## tetragonal La2CoCuSb4 (P-4m2)
PET-OMat-S (machine-learned potential) results
lowest ω_opt(Γ) (< 0 if imaginary): 33.16 1/cm

## In2GaSb3 (P3m1), +3% biaxial strain in the (0001) plane
LDA results
volume per atom: 33.1 Å3/atom

## cubic PdSb (Fm-3m)
WC results
density of states within about 0.2 eV of the Fermi energy: 0.541 states/eV per atom
mean carrier speed at the Fermi energy: 10.47 10⁵ m/s

## tetragonal RbCa2AsSe (I-4m2)
GGA-PBE results
remark: doubtful
average high-frequency dielectric constant: 5.326
long-wavelength refractive index n_∞ averaged over polarisation directions: 2.308